Task: estimate the HSE06+SOC result for holes in ZnPtF6 [R-3] (remark: The holes are so heavy that they may hop rather than move in bands, which the calculation assumes).
Answer: Seebeck coefficient at 600 K and a carrier concentration of 1e+18 cm⁻³ 858 μV/K, Seebeck coefficient at 600 K and a carrier concentration of 1e+19 cm⁻³ 660 μV/K, Seebeck coefficient at 600 K and a carrier concentration of 1e+20 cm⁻³ 461 μV/K and Seebeck coefficient at 600 K and a carrier concentration of 1e+21 cm⁻³ 260 μV/K

Q: What does HSE06+SOC give for electron carriers in orthorhombic Zr2ZnBaN4 [#63]?
A: The Seebeck coefficient at 600 K and a carrier concentration of 1e+18 cm⁻³ is -506 μV/K, the Seebeck coefficient at 600 K and a carrier concentration of 1e+19 cm⁻³ is -311 μV/K and the Seebeck coefficient at 600 K and a carrier concentration of 1e+20 cm⁻³ is -136 μV/K.

Task: estimate the r2SCAN+SOC result for electrons in Ba3Sb2O [Pbam] (remark: The undoped crystal's own electrons and holes change the coefficient by 10 μV/K or more up to 10¹⁸ per cm³ at 600 K and up to 10¹⁹ at 900 K, and the second set's often at heavier doping and lower temperature too. Those values hang on the gap, and on giving electrons and holes the same relaxation time. r2SCAN usually makes a gap too narrow. HSE06 gives these bands a gap of 0.90 eV).
Answer: Seebeck coefficient at 600 K and a carrier concentration of 1e+18 cm⁻³ -533 μV/K, Seebeck coefficient at 600 K and a carrier concentration of 1e+19 cm⁻³ -451 μV/K, Seebeck coefficient at 600 K and a carrier concentration of 1e+20 cm⁻³ -258 μV/K and Seebeck coefficient at 600 K and a carrier concentration of 1e+21 cm⁻³ -91 μV/K

Q: What does r2SCAN+SOC give for electron carriers in orthorhombic Ti2Ca3O7 [#36]?
A: The Seebeck coefficient at 600 K and a carrier concentration of 1e+18 cm⁻³ is -651 μV/K, the Seebeck coefficient at 600 K and a carrier concentration of 1e+19 cm⁻³ is -453 μV/K, the Seebeck coefficient at 600 K and a carrier concentration of 1e+20 cm⁻³ is -256 μV/K and the Seebeck coefficient at 600 K and a carrier concentration of 1e+21 cm⁻³ is -74 μV/K.

Q: What does HSE06+SOC give for holes in monoclinic ZrGaBiO5 [#15]?
A: The Seebeck coefficient at 600 K and a carrier concentration of 1e+18 cm⁻³ is 612 μV/K, the Seebeck coefficient at 600 K and a carrier concentration of 1e+19 cm⁻³ is 415 μV/K, the Seebeck coefficient at 600 K and a carrier concentration of 1e+20 cm⁻³ is 229 μV/K and the Seebeck coefficient at 600 K and a carrier concentration of 1e+21 cm⁻³ is 110 μV/K.

Q: What does HSE06+SOC give for electron carriers in monoclinic Ta3LaO9 [#11]?
A: The Seebeck coefficient at 600 K and a carrier concentration of 1e+18 cm⁻³ is -630 μV/K, the Seebeck coefficient at 600 K and a carrier concentration of 1e+19 cm⁻³ is -433 μV/K, the Seebeck coefficient at 600 K and a carrier concentration of 1e+20 cm⁻³ is -247 μV/K and the Seebeck coefficient at 600 K and a carrier concentration of 1e+21 cm⁻³ is -95 μV/K.

Q: What does r2SCAN+SOC give for holes in monoclinic Ag2IF·H2O [#4]?
A: The Seebeck coefficient at 600 K and a carrier concentration of 1e+18 cm⁻³ is 631 μV/K, the Seebeck coefficient at 600 K and a carrier concentration of 1e+19 cm⁻³ is 433 μV/K, the Seebeck coefficient at 600 K and a carrier concentration of 1e+20 cm⁻³ is 241 μV/K and the Seebeck coefficient at 600 K and a carrier concentration of 1e+21 cm⁻³ is 80 μV/K.

Q: What does r2SCAN+SOC give for holes in vacancy-ordered double perovskite PdRb2Br6 (remark: The undoped crystal's own electrons and holes change the coefficient by 10 μV/K or more up to 10¹⁹ per cm³ at 600 K and up to 10²⁰ at 900 K, and the second set's often at heavier doping and lower temperature too. Those values, of which some even have their sign reversed, hang on the gap, and on giving electrons and holes the same relaxation time. r2SCAN usually makes a gap too narrow. HSE06 gives these bands a gap of 1.22 eV)?
A: The Seebeck coefficient at 600 K and a carrier concentration of 1e+18 cm⁻³ is -18 μV/K, the Seebeck coefficient at 600 K and a carrier concentration of 1e+19 cm⁻³ is 499 μV/K, the Seebeck coefficient at 600 K and a carrier concentration of 1e+20 cm⁻³ is 343 μV/K and the Seebeck coefficient at 600 K and a carrier concentration of 1e+21 cm⁻³ is 156 μV/K.

Q: What does r2SCAN+SOC give for holes in monoclinic Sn2Mg2As3P [#5]?
A: The Seebeck coefficient at 600 K and a carrier concentration of 1e+18 cm⁻³ is 600 μV/K, the Seebeck coefficient at 600 K and a carrier concentration of 1e+19 cm⁻³ is 405 μV/K, the Seebeck coefficient at 600 K and a carrier concentration of 1e+20 cm⁻³ is 228 μV/K and the Seebeck coefficient at 600 K and a carrier concentration of 1e+21 cm⁻³ is 100 μV/K.

Q: What does r2SCAN+SOC give for electron carriers in tetragonal Al2GeTe4 [#82] (remark: The undoped crystal's own electrons and holes change the coefficient by 10 μV/K or more up to 10¹⁸ per cm³ at 600 K and up to 10¹⁹ at 900 K, and the second set's often at heavier doping and lower temperature too. Those values hang on the gap, and on giving electrons and holes the same relaxation time. r2SCAN usually makes a gap too narrow. HSE06 gives these bands a gap of 0.88 eV)?
A: The Seebeck coefficient at 600 K and a carrier concentration of 1e+18 cm⁻³ is -456 μV/K, the Seebeck coefficient at 600 K and a carrier concentration of 1e+19 cm⁻³ is -386 μV/K, the Seebeck coefficient at 600 K and a carrier concentration of 1e+20 cm⁻³ is -202 μV/K and the Seebeck coefficient at 600 K and a carrier concentration of 1e+21 cm⁻³ is -77 μV/K.

Task: estimate the r2SCAN+SOC result for holes in monoclinic BiBO3 [#14].
Answer: Seebeck coefficient at 600 K and a carrier concentration of 1e+18 cm⁻³ 624 μV/K, Seebeck coefficient at 600 K and a carrier concentration of 1e+19 cm⁻³ 427 μV/K, Seebeck coefficient at 600 K and a carrier concentration of 1e+20 cm⁻³ 238 μV/K and Seebeck coefficient at 600 K and a carrier concentration of 1e+21 cm⁻³ 97 μV/K

Q: What does HSE06+SOC give for holes in tetragonal AlCd2AgS4 [#121]?
A: The Seebeck coefficient at 600 K and a carrier concentration of 1e+18 cm⁻³ is 796 μV/K, the Seebeck coefficient at 600 K and a carrier concentration of 1e+19 cm⁻³ is 598 μV/K, the Seebeck coefficient at 600 K and a carrier concentration of 1e+20 cm⁻³ is 399 μV/K and the Seebeck coefficient at 600 K and a carrier concentration of 1e+21 cm⁻³ is 201 μV/K.

Task: estimate the HSE06+SOC result for electron carriers in AlN.
Answer: Seebeck coefficient at 600 K and a carrier concentration of 1e+18 cm⁻³ -431 μV/K, Seebeck coefficient at 600 K and a carrier concentration of 1e+19 cm⁻³ -239 μV/K and Seebeck coefficient at 600 K and a carrier concentration of 1e+20 cm⁻³ -84 μV/K

Task: estimate the HSE06+SOC result for electron carriers in monoclinic ZrGe2O6 [#15].
Answer: Seebeck coefficient at 600 K and a carrier concentration of 1e+18 cm⁻³ -604 μV/K, Seebeck coefficient at 600 K and a carrier concentration of 1e+19 cm⁻³ -407 μV/K, Seebeck coefficient at 600 K and a carrier concentration of 1e+20 cm⁻³ -222 μV/K and Seebeck coefficient at 600 K and a carrier concentration of 1e+21 cm⁻³ -73 μV/K

Q: What does HSE06+SOC give for holes in α-B [#166]?
A: The Seebeck coefficient at 600 K and a carrier concentration of 1e+18 cm⁻³ is 480 μV/K, the Seebeck coefficient at 600 K and a carrier concentration of 1e+19 cm⁻³ is 285 μV/K and the Seebeck coefficient at 600 K and a carrier concentration of 1e+20 cm⁻³ is 119 μV/K.

Task: estimate the r2SCAN+SOC result for electron carriers in orthorhombic Ti3O3N2 [#63].
Answer: Seebeck coefficient at 600 K and a carrier concentration of 1e+18 cm⁻³ -677 μV/K, Seebeck coefficient at 600 K and a carrier concentration of 1e+19 cm⁻³ -479 μV/K, Seebeck coefficient at 600 K and a carrier concentration of 1e+20 cm⁻³ -286 μV/K and Seebeck coefficient at 600 K and a carrier concentration of 1e+21 cm⁻³ -115 μV/K

Task: estimate the HSE06+SOC result for electron carriers in monoclinic Cs3VO8C [#8] (remark: The electrons are so heavy that they may hop rather than move in bands, which the calculation assumes).
Answer: Seebeck coefficient at 600 K and a carrier concentration of 1e+18 cm⁻³ -736 μV/K, Seebeck coefficient at 600 K and a carrier concentration of 1e+19 cm⁻³ -538 μV/K, Seebeck coefficient at 600 K and a carrier concentration of 1e+20 cm⁻³ -339 μV/K and Seebeck coefficient at 600 K and a carrier concentration of 1e+21 cm⁻³ -139 μV/K

Task: estimate the r2SCAN+SOC result for electron carriers in tetragonal BiOSe [#139] (remark: The undoped crystal's own electrons and holes change the coefficient by 10 μV/K or more up to 10¹⁸ per cm³ at 600 K and up to 10¹⁹ at 900 K, and the second set's often at heavier doping and lower temperature too. Those values hang on the gap, and on giving electrons and holes the same relaxation time. r2SCAN usually makes a gap too narrow. HSE06 gives these bands a gap of 0.86 eV).
Answer: Seebeck coefficient at 600 K and a carrier concentration of 1e+18 cm⁻³ -331 μV/K, Seebeck coefficient at 600 K and a carrier concentration of 1e+19 cm⁻³ -358 μV/K, Seebeck coefficient at 600 K and a carrier concentration of 1e+20 cm⁻³ -178 μV/K and Seebeck coefficient at 600 K and a carrier concentration of 1e+21 cm⁻³ -51 μV/K

Q: What does HSE06+SOC give for holes in hexagonal BiBaNa [#189]?
A: The Seebeck coefficient at 600 K and a carrier concentration of 1e+18 cm⁻³ is 466 μV/K, the Seebeck coefficient at 600 K and a carrier concentration of 1e+19 cm⁻³ is 304 μV/K, the Seebeck coefficient at 600 K and a carrier concentration of 1e+20 cm⁻³ is 157 μV/K and the Seebeck coefficient at 600 K and a carrier concentration of 1e+21 cm⁻³ is 62 μV/K.

Task: estimate the r2SCAN+SOC result for holes in cubic PbCa3 [#221] (remark: The undoped crystal's own electrons and holes change the coefficient by 10 μV/K or more up to 10²⁰ per cm³ at 300 K, up to 10²¹ at 600 K and up to 10²¹ at 900 K, and the second set's often at heavier doping and lower temperature too. Those values, of which some even have their sign reversed, hang on the overlap, and on giving electrons and holes the same relaxation time. r2SCAN can close a real gap. HSE06 gives these bands no gap).
Answer: Seebeck coefficient at 600 K and a carrier concentration of 1e+18 cm⁻³ -22 μV/K, Seebeck coefficient at 600 K and a carrier concentration of 1e+19 cm⁻³ -22 μV/K, Seebeck coefficient at 600 K and a carrier concentration of 1e+20 cm⁻³ -11 μV/K and Seebeck coefficient at 600 K and a carrier concentration of 1e+21 cm⁻³ 66 μV/K

Q: What does HSE06+SOC give for holes in tetragonal ZnPd5Se [#123]?
A: The Seebeck coefficient at 600 K and a carrier concentration of 1e+18 cm⁻³ is 24 μV/K, the Seebeck coefficient at 600 K and a carrier concentration of 1e+19 cm⁻³ is 24 μV/K, the Seebeck coefficient at 600 K and a carrier concentration of 1e+20 cm⁻³ is 24 μV/K and the Seebeck coefficient at 600 K and a carrier concentration of 1e+21 cm⁻³ is 24 μV/K.

Q: What does r2SCAN+SOC give for electron carriers in cubic Hg3Te2Cl2 [#199]?
A: The Seebeck coefficient at 600 K and a carrier concentration of 1e+18 cm⁻³ is -608 μV/K, the Seebeck coefficient at 600 K and a carrier concentration of 1e+19 cm⁻³ is -410 μV/K, the Seebeck coefficient at 600 K and a carrier concentration of 1e+20 cm⁻³ is -218 μV/K and the Seebeck coefficient at 600 K and a carrier concentration of 1e+21 cm⁻³ is -71 μV/K.

Q: What does r2SCAN+SOC give for electron carriers in tetragonal Ni4TiZr2Sb4 [#121] (remark: The undoped crystal's own electrons and holes change the coefficient by 10 μV/K or more up to 10¹⁸ per cm³ at 600 K and up to 10¹⁹ at 900 K, and the second set's often at heavier doping and lower temperature too. Those values hang on the gap, and on giving electrons and holes the same relaxation time. HSE06 gives these bands a gap of 0.69 eV)?
A: The Seebeck coefficient at 600 K and a carrier concentration of 1e+18 cm⁻³ is -475 μV/K, the Seebeck coefficient at 600 K and a carrier concentration of 1e+19 cm⁻³ is -479 μV/K, the Seebeck coefficient at 600 K and a carrier concentration of 1e+20 cm⁻³ is -288 μV/K and the Seebeck coefficient at 600 K and a carrier concentration of 1e+21 cm⁻³ is -126 μV/K.

Q: What does r2SCAN+SOC give for holes in P [P-3m1] (remark: The undoped crystal's own electrons and holes change the coefficient by 10 μV/K or more up to 10¹⁹ per cm³ at 600 K and up to 10²⁰ at 900 K, and the second set's often at heavier doping and lower temperature too. Those values, of which some even have their sign reversed, hang on the gap, and on giving electrons and holes the same relaxation time. r2SCAN usually makes a gap too narrow. HSE06 gives these bands a gap of 0.81 eV)?
A: The Seebeck coefficient at 600 K and a carrier concentration of 1e+18 cm⁻³ is -109 μV/K, the Seebeck coefficient at 600 K and a carrier concentration of 1e+19 cm⁻³ is 211 μV/K, the Seebeck coefficient at 600 K and a carrier concentration of 1e+20 cm⁻³ is 226 μV/K and the Seebeck coefficient at 600 K and a carrier concentration of 1e+21 cm⁻³ is 60 μV/K.

Q: What does HSE06+SOC give for holes in stannite CdCu2GeS4?
A: The Seebeck coefficient at 600 K and a carrier concentration of 1e+18 cm⁻³ is 690 μV/K, the Seebeck coefficient at 600 K and a carrier concentration of 1e+19 cm⁻³ is 492 μV/K, the Seebeck coefficient at 600 K and a carrier concentration of 1e+20 cm⁻³ is 297 μV/K and the Seebeck coefficient at 600 K and a carrier concentration of 1e+21 cm⁻³ is 122 μV/K.

Q: What does HSE06+SOC give for electron carriers in triclinic S4I2O15 [#1]?
A: The Seebeck coefficient at 600 K and a carrier concentration of 1e+18 cm⁻³ is -719 μV/K, the Seebeck coefficient at 600 K and a carrier concentration of 1e+19 cm⁻³ is -521 μV/K, the Seebeck coefficient at 600 K and a carrier concentration of 1e+20 cm⁻³ is -321 μV/K and the Seebeck coefficient at 600 K and a carrier concentration of 1e+21 cm⁻³ is -109 μV/K.

Task: estimate the HSE06+SOC result for holes in monoclinic TlSbP2S6 [#4].
Answer: Seebeck coefficient at 600 K and a carrier concentration of 1e+18 cm⁻³ 723 μV/K, Seebeck coefficient at 600 K and a carrier concentration of 1e+19 cm⁻³ 524 μV/K, Seebeck coefficient at 600 K and a carrier concentration of 1e+20 cm⁻³ 326 μV/K and Seebeck coefficient at 600 K and a carrier concentration of 1e+21 cm⁻³ 127 μV/K

Task: estimate the HSE06+SOC result for holes in cubic TlNaK2F6 [#225] (remark: The holes are so heavy that they may hop rather than move in bands, which the calculation assumes).
Answer: Seebeck coefficient at 600 K and a carrier concentration of 1e+18 cm⁻³ 911 μV/K, Seebeck coefficient at 600 K and a carrier concentration of 1e+19 cm⁻³ 713 μV/K, Seebeck coefficient at 600 K and a carrier concentration of 1e+20 cm⁻³ 514 μV/K and Seebeck coefficient at 600 K and a carrier concentration of 1e+21 cm⁻³ 315 μV/K

Task: estimate the r2SCAN+SOC result for electrons in C12H10Br4Hg2N4 [P-1].
Answer: Seebeck coefficient at 600 K and a carrier concentration of 1e+18 cm⁻³ -719 μV/K, Seebeck coefficient at 600 K and a carrier concentration of 1e+19 cm⁻³ -521 μV/K, Seebeck coefficient at 600 K and a carrier concentration of 1e+20 cm⁻³ -322 μV/K and Seebeck coefficient at 600 K and a carrier concentration of 1e+21 cm⁻³ -115 μV/K

Task: estimate the r2SCAN+SOC result for electron carriers in orthorhombic ZnCaSrSbAs [#36] (remark: The undoped crystal's own electrons and holes change the coefficient by 10 μV/K or more up to 10¹⁸ per cm³ at 900 K, and the second set's often at heavier doping and lower temperature too. Those values hang on the gap, and on giving electrons and holes the same relaxation time. r2SCAN usually makes a gap too narrow. HSE06 gives these bands a gap of 0.83 eV).
Answer: Seebeck coefficient at 600 K and a carrier concentration of 1e+18 cm⁻³ -487 μV/K, Seebeck coefficient at 600 K and a carrier concentration of 1e+19 cm⁻³ -294 μV/K and Seebeck coefficient at 600 K and a carrier concentration of 1e+20 cm⁻³ -123 μV/K

Q: What does r2SCAN+SOC give for electrons in InS [P-6m2]?
A: The Seebeck coefficient at 600 K and a carrier concentration of 1e+18 cm⁻³ is -369 μV/K, the Seebeck coefficient at 600 K and a carrier concentration of 1e+19 cm⁻³ is -184 μV/K and the Seebeck coefficient at 600 K and a carrier concentration of 1e+20 cm⁻³ is -63 μV/K.

Q: What does HSE06+SOC give for electron carriers in rock-salt InN [#225]?
A: The Seebeck coefficient at 600 K and a carrier concentration of 1e+18 cm⁻³ is -297 μV/K and the Seebeck coefficient at 600 K and a carrier concentration of 1e+19 cm⁻³ is -125 μV/K.